First-principles data

Al(hfac)I2 adsorbed on Al/Cu-terminated θ-CuAl2(101), hfac: hexafluoroacetylacetonate
functional: rev-vdW-DF2
remark: some starts fell apart, so it may be short-lived
shortest bond from adsorbate Al to surface Cu: 2.57 Å
shortest bond from adsorbate Al to surface Al: 2.75 Å
shortest bond from adsorbate I to surface Al: 2.68 Å
shortest bond from adsorbate O to surface Al: 1.79 Å
shortest bond from adsorbate C to surface Cu: 2.09 Å
longest Al-I bond length within the adsorbate: 2.97 Å